Computed values

Compound  Symmetry  Case  Method  Remark  Result
Ca5Sb3  P63/mcm  Bi substituting for Sb, 1 in 12  r²SCAN  -  density of states N(E) averaged over approximately E_F ± 0.4 eV 0.262 states/eV per atom
LiTl2TiCl6  R-3  neutral Tl vacancy, 40-atom cell  r²SCAN  doubtful  density of states N(E) averaged over approximately E_F ± 0.4 eV 0.204 states/eV per atom
MnCrSb2O8  Cmmm  neutral antisite Cr on the Sb sublattice (Cr(Sb)), 24-atom cell  PBEsol  not the ground state; doubtful: the moment doesn't fit the electron count, so bands are partly filled on this k-mesh  density of states N(E) averaged over approximately E_F ± 0.4 eV 0.302 states/eV per atom; spin polarisation near the Fermi level 67.86 %; total magnetic moment per cell 14.76 μB; maximum local spin moment 2.922 μB
Sc8C3O  R-3m  Ti atom occupying a Sc lattice site (Ti(Sc)) (next to 3 C), 1 in 16  PBEsol  -  density of states N(E) averaged over approximately E_F ± 0.4 eV 0.710 states/eV per atom
Zr5HfN5  P-1  -  r²SCAN  -  density of states N(E) averaged over approximately E_F ± 0.4 eV 0.368 states/eV per atom
Ta7WC4  Pm  neutral Ta vacancy (site 3 of 7), 24-atom cell  r²SCAN  -  density of states N(E) averaged over approximately E_F ± 0.4 eV 0.352 states/eV per atom
Hf3Ti3C2N4  P3m1  Mo substituting for Hf (site 2 of 3), 1 in 12  TM  -  density of states N(E) averaged over approximately E_F ± 0.4 eV 0.301 states/eV per atom
RuLa2N3  Immm  neutral vacant N site (Va(N)) (next to 2 Ru), 30-atom cell  HSEsol  -  density of states N(E) averaged over approximately E_F ± 0.4 eV 0.372 states/eV per atom
Zn2Rh5Ti  I4/mmm  neutral vacant Rh site (Va(Rh)) (next to 8 Rh and 4 Ti), 32-atom cell  HSE12s  -  density of states N(E) averaged over approximately E_F ± 0.4 eV 0.469 states/eV per atom
Mn2TaGe  P4/mmm  -  WC  -  density of states N(E) averaged over approximately E_F ± 0.4 eV 0.820 states/eV per atom; spin polarisation near the Fermi level -45.09 %; maximum local spin moment 0.511 μB
Pd6PtCr  P4/mmm  -  HSE06  -  density of states N(E) averaged over approximately E_F ± 0.4 eV 0.747 states/eV per atom; spin polarisation near the Fermi level 60.54 %; maximum local spin moment 3.701 μB
GaAl2N2As  P3m1  neutral As vacancy (site 1 of 2), 48-atom cell  LDA  -  density of states N(E) averaged over approximately E_F ± 0.4 eV 0.137 states/eV per atom
MnCr4AgSe8  I-4m2  As atom occupying a Se lattice site (As(Se)) (next to 3 Cr and 1 Mn), 1 in 16  PBEsol  -  density of states N(E) averaged over approximately E_F ± 0.4 eV 0.280 states/eV per atom; spin polarisation near the Fermi level 86.02 %; total magnetic moment per cell 31 μB; maximum local spin moment 3.983 μB
Zn2Ni6Ge  P-62m  neutral O interstitial (O(i)), 27-atom cell  PBEsol  -  density of states N(E) averaged over approximately E_F ± 0.4 eV 0.839 states/eV per atom
Nb5Se4  I4/m  Zr substituting for Nb (12-fold site), 1 in 15  HSE12s  -  density of states N(E) averaged over approximately E_F ± 0.4 eV 0.424 states/eV per atom
Al10CuMo  P-1  -  r2SCAN+SOC  -  density of states N(E) averaged over approximately E_F ± 0.4 eV 0.469 states/eV per atom
Ba2InGa3Ge4  P-4m2  -  r2SCAN+rVV10  -  density of states N(E) averaged over approximately E_F ± 0.4 eV 0.318 states/eV per atom
V2Co2Au  P4/mbm  neutral Co-on-V antisite, 30-atom cell  r2SCAN+rVV10  doubtful: the cells may be in different spin or electronic states, so their differences needn't come from the stated change  density of states N(E) averaged over approximately E_F ± 0.4 eV 0.781 states/eV per atom; spin polarisation near the Fermi level -7.55 %; total magnetic moment per cell 1.813 μB; maximum local spin moment 1.871 μB
Zn2Ru2CaB  P4/mmm  -  r²SCAN  -  density of states N(E) averaged over approximately E_F ± 0.4 eV 0.597 states/eV per atom
Hf2ZrNbS8  P3m1  -  r²SCAN  -  density of states N(E) averaged over approximately E_F ± 0.4 eV 0.216 states/eV per atom
La2AgZn4Ge3  P-4m2  neutral Zn-on-La antisite, 30-atom cell  optB88-vdW  -  density of states N(E) averaged over approximately E_F ± 0.4 eV 0.299 states/eV per atom
In2PdRh  P4/mmm  neutral antisite Pd on the Rh sublattice (Pd(Rh)), 32-atom cell  HSE06  -  density of states N(E) averaged over approximately E_F ± 0.4 eV 0.352 states/eV per atom
Nb3Hf5CN7  Pm  neutral C interstitial (C(i)), 32-atom cell  r2SCAN+SOC  -  density of states N(E) averaged over approximately E_F ± 0.4 eV 0.314 states/eV per atom
Ta2Nb4As3P3  P1  Hf substituting for Nb (site 3 of 4), 1 in 16  HSE06  -  density of states N(E) averaged over approximately E_F ± 0.4 eV 0.184 states/eV per atom
Sn2Pd9Fe  P4/mmm  neutral antisite Pd on the Sn sublattice (Pd(Sn)), 24-atom cell  PBEsol  -  density of states N(E) averaged over approximately E_F ± 0.4 eV 0.820 states/eV per atom; spin polarisation near the Fermi level -11.53 %; total magnetic moment per cell 8.65 μB; maximum local spin moment 3.358 μB
NiSi  Pmmn  -  HSE12s  -  density of states N(E) averaged over approximately E_F ± 0.4 eV 0.202 states/eV per atom
Ga7Pt2Sc  Fmmm  -  r2SCAN+rVV10  -  density of states N(E) averaged over approximately E_F ± 0.4 eV 0.251 states/eV per atom
ZnRu2La5  Fmmm  -  PBEsol  doubtful: it relaxed to a cell whose proportions differ from the given one's by over 8%  density of states N(E) averaged over approximately E_F ± 0.4 eV 0.971 states/eV per atom
ordered Ta2.5Nb0.5S4  Pm  -  PBEsol  -  density of states N(E) averaged over approximately E_F ± 0.4 eV 0.367 states/eV per atom; mixing energy relative to Nb3S4 and Ta3S4 in the P63/m structure -2.264 meV per atom
Zr3S4Te2  P3m1  neutral Zr vacancy (site 3 of 3), 36-atom cell  rev-vdW-DF2  doubtful: the cell, or its vacuum, may be too small for this result  density of states N(E) averaged over approximately E_F ± 0.4 eV 0.286 states/eV per atom
Pd4AuIn3  P4/mmm  neutral Au-on-Pd antisite, 32-atom cell  optB88-vdW  -  density of states N(E) averaged over approximately E_F ± 0.4 eV 0.353 states/eV per atom
MoP2  Cmc2_1  Ti atom occupying a Mo lattice site (Ti(Mo)), 1 in 12  PBEsol  -  density of states N(E) averaged over approximately E_F ± 0.4 eV 0.227 states/eV per atom